GGA-PBE run on α-MnTe, -1.5% [0001] uniaxial strain (remark: doubtful) finished: electronic density of states near the Fermi level (within about 0.2 eV) = 0.165 states/eV per atom
GGA-PBEsol run on Li2Ag4O3 (space group P-3m1), pressurized to 2 GPa finished: electronic density of states near the Fermi level (within about 0.2 eV) = 0.460 states/eV per atom